Calculated properties

PBE gives InLiSeTe (I2₁2₁2₁) ((001) plane strained biaxially by +1.5%) a longest Li–neighbour distance in the first coordination sphere of 2.790 Å and an out-of-plane strain ε⊥ for the (001) orientation of -1.753 %.
PBEsol gives AlGaLi₂O₄ (C2/m) ((010) plane strained biaxially by -1.5%) a longest Li–neighbour distance in the first coordination sphere of 2.124 Å and an out-of-plane strain ε⊥ for the (010) orientation of 0.579 %.